DFT results

Calculations on LaTiAsO (P4/nmm) with DFT-r2SCAN yield a width of the photon-energy range with hyperbolic dispersion of 0.49 eV and a mean interband ε″ (800–2500 nm) of 4.5. Calculations on Sr₂NiSn₆ (Amm2) with DFT-r2SCAN yield a width of the photon-energy range with hyperbolic dispersion of 0.00 eV and a mean interband ε″ (800–2500 nm) of 27. Calculations on YSc₄Rh₅ (P4/mmm) with DFT-r2SCAN yield a width of the photon-energy range with hyperbolic dispersion of 0.00 eV and a mean interband ε″ (800–2500 nm) of 39. Calculations on La2MgNi3Ga4 (P-4m2) with DFT-r2SCAN yield a width of the photon-energy range with hyperbolic dispersion of 0.00 eV and a mean interband ε″ (800–2500 nm) of 40. With DFT-r2SCAN, we obtain for SrYPdSe₃ (Cmcm) a width of the photon-energy range with hyperbolic dispersion of 0.00 eV and a mean interband ε″ (800–2500 nm) of 5.6. Calculations on Au₂ZnGa₈ (C2/m) with DFT-r2SCAN yield a width of the photon-energy range with hyperbolic dispersion of 0.00 eV and a mean interband ε″ (800–2500 nm) of 69. With r2SCAN+rVV10, we obtain for NaAg₃Cl₆ (Cmmm) a width of the photon-energy range with hyperbolic dispersion of 0.56 eV and a mean interband ε″ (800–2500 nm) of 8.0. With DFT-r2SCAN, we obtain for LaPdTl (P6̄2m) a width of the photon-energy range with hyperbolic dispersion of 0.00 eV and a mean interband ε″ (800–2500 nm) of 32. With DFT-r2SCAN, we obtain for La₂Pd₃AuSn₄ (P4̄m2) a width of the photon-energy range with hyperbolic dispersion of 0.00 eV and a mean interband ε″ (800–2500 nm) of 24. With r2SCAN+rVV10, we obtain for In₂Bi (P6₃/mmc) a width of the photon-energy range with hyperbolic dispersion of 0.00 eV and a mean interband ε″ (800–2500 nm) of 76. With DFT-r2SCAN, we obtain for Pd₈SnP₂ (C2/m) a width of the photon-energy range with hyperbolic dispersion of 0.00 eV and a mean interband ε″ (800–2500 nm) of 36. With DFT-r2SCAN, we obtain for BaCa3Rh (Imm2) a width of the photon-energy range with hyperbolic dispersion of 0.00 eV and a mean interband ε″ (800–2500 nm) of 32. With DFT-r2SCAN, we obtain for MgGa₄Al (C2/m) a width of the photon-energy range with hyperbolic dispersion of 0.00 eV and a mean interband ε″ (800–2500 nm) of 73. Calculations on Mg₃Pd₂Ag₃ (P6̄2m) with DFT-r2SCAN yield a width of the photon-energy range with hyperbolic dispersion of 0.00 eV and a mean interband ε″ (800–2500 nm) of 29. With DFT-r2SCAN, we obtain for Fe5Si (Cmmm) a width of the photon-energy range with hyperbolic dispersion of 0.00 eV and a mean interband ε″ (800–2500 nm) of 39. Calculations on Sr₆AgZn₅ (Cmmm) with DFT-r2SCAN yield a width of the photon-energy range with hyperbolic dispersion of 0.00 eV and a mean interband ε″ (800–2500 nm) of 24. With DFT-r2SCAN, we obtain for TaRu3 (P63/mmc) a width of the photon-energy range with hyperbolic dispersion of 0.00 eV and a mean interband ε″ (800–2500 nm) of 57. With DFT-r2SCAN, we obtain for LaNi3Pd2 (P6/mmm) a width of the photon-energy range with hyperbolic dispersion of 0.00 eV and a mean interband ε″ (800–2500 nm) of 34. Calculations on Ca₃Ni₂Ga₉ (Immm) with DFT-r2SCAN yield a width of the photon-energy range with hyperbolic dispersion of 0.00 eV and a mean interband ε″ (800–2500 nm) of 43. With DFT-r2SCAN, we obtain for LaSc₂S₄ (Cmcm) a width of the photon-energy range with hyperbolic dispersion of 0.23 eV and a mean interband ε″ (800–2500 nm) of 7.9. Calculations on Ga₅Sn₂ (C2/m) with DFT-r2SCAN yield a width of the photon-energy range with hyperbolic dispersion of 0.00 eV and a mean interband ε″ (800–2500 nm) of 73. Calculations on BaMg₂AgZn (I4mm) with DFT-r2SCAN yield a width of the photon-energy range with hyperbolic dispersion of 0.00 eV and a mean interband ε″ (800–2500 nm) of 37. Calculations on HfVCo (Imma) with DFT-r2SCAN yield a width of the photon-energy range with hyperbolic dispersion of 0.00 eV and a mean interband ε″ (800–2500 nm) of 46. With DFT-r2SCAN, we obtain for Ni₂CuGa (Pmmn) a width of the photon-energy range with hyperbolic dispersion of 0.00 eV and a mean interband ε″ (800–2500 nm) of 22.